First-principles data

## gas-phase dissociative ionization e⁻ + GeCl3(OMe) → GeCl3 + OCH3⁺ (rearranged) + 2 e⁻
CCSD(T)//ωB97X-D3(BJ) results
remark: not checked against measurements
thermochemical threshold at 0 K: 10.96 eV

## clean α-Al2O3(1-102) surface, ordered monolayer of the phosphonic acid C10H6F17O3P (R-PO(OH)2 → RPO3H* + H*, R = 1H,1H,2H,2H-perfluorodecyl, H* on a surface anion), 3.08 molecules per square nanometre, with 3 in the computational cell
rev-vdW-DF2 results
remark: protons moved, so the layer isn't quite the equation's product
number of gauche torsions along the tails, Ng: 1 per cell
mean number of adsorbate–substrate bonds: 2 per molecule
mean d(O_mol–Al_surf): 1.83 Å

## ordered Hf0.5Zr0.5O2 [No. 7], aluminum at the zirconium position adjacent to tantalum at the hafnium position, polar orthorhombic phase, Hf and Zr in alternate (001) planes, charge +1, spin 1/2, about C1 symmetry, nucleus: Zr with 7 O at 2.04 to 2.48 Å, 2.48 Å from the atom with the most spin
HSE06 results
remark: hardly checked against measurements for such a metal; a lower, rearranged state exists; the isotropic part is numerically unsure by about 3 MHz; the isotropic part lacks core polarization
⁹¹Zr isotropic hyperfine coupling constant: 5.63 MHz

## the reaction Cu(hfac)(cod)* → Cu(cod)* + hfac* on Al-terminated θ-CuAl2(001) precovered with 21.9 Cu per nm², 1.83 nm² cell, cod: 1,5-cyclooctadiene, hfac: hexafluoroacetylacetonate
harmonic transition-state theory on RPBE//rev-vdW-DF2 results
remark: the surface itself rearranges; the layer rearranges into a lower form than its reference; an adsorbed state may be short-lived; it may split as it lands; the saddle has no imaginary mode on a rigid slab; counts from the reactant's rearranged layer; the layer is metastable; an earlier saddle may be higher; may be too fast, as any rise to the separated fragments isn't counted; the reactant is unbound in this method, so this means little
log10 of the rate constant of the forward reaction in s⁻¹ at 200 °C: 9.4
log10 of the rate constant of the forward reaction in s⁻¹ at 300 °C: 9.9
log10 of the rate constant of the forward reaction in s⁻¹ at 400 °C: 10.2

## bare Mo(110), surface Mo atom (bonded to 10 Mo, and to Si and I of the adsorbate; 0.1 Å above the adsorbate-free surface's top heavy atom; one of 3 alike) beside reacted SiI4 (split into Si (on Mo) and 4 × I (on Mo)), coverage 0.89 per nm²
RPBE ΔSCF on r2SCAN+rVV10 geometries results
remark: its lab check passed, but had no case like this; other products may be lower
binding energy of the Mo 3d5/2 photoemission line (zero at the Fermi level, calibrated using one measured line): 227.75 eV
Mo 3d5/2 BE shift from the substrate signal: -0.15 eV

## gas-phase dissociative ionization e⁻ + MnCp(CO)2(CNMe) → Mn(CO)2(CNMe)⁺ + Cp + 2 e⁻, CNMe: methyl isocyanide
r2SCAN-D4//ωB97X-D3(BJ) results
remark: the double hybrid and the other functionals disagree
thermochemical threshold at 0 K: 10.85 eV

## ZnF2(110) with one added ZnF2 unit, ligand transfer F* + SiCl2(CH3)2 → Cl* + SiFCl(CH3)2, which hands Cl to the added Zn atom (originally bonded to 5 F), 1.65 nm² cell
r2SCAN+rVV10 results
zero-point energy correction to the activation barrier, relative to the adsorbed state: 0.01 eV
ΔZPE‡ (separated reactants → TS): 0.03 eV
ZPVE correction to the adsorption energy before reaction: 0.02 eV

## amorphous Ga-Zn oxide (Ga:Zn = 2:1), O atom (neighbours Ga at 1.82 Å (which has 4 O), Ga at 1.91 Å (4 O), Ga at 1.92 Å (4 O); 1.72 Å from the defect) at an O vacancy (charge +2; the missing O was bonded to 2 Ga and 1 Zn; nearest metals Ga at 1.8 Å, Zn at 2.3 Å, Ga at 2.4 Å, Ga at 3.1 Å and Ga at 3.1 Å)
LAK on r2SCAN geometries results
remark: such values missed their lab check; a learned potential made the glass
¹⁷O quadrupole coupling constant (C_Q): 6.28 MHz
asymmetry parameter of the nuclear quadrupole interaction: 0.04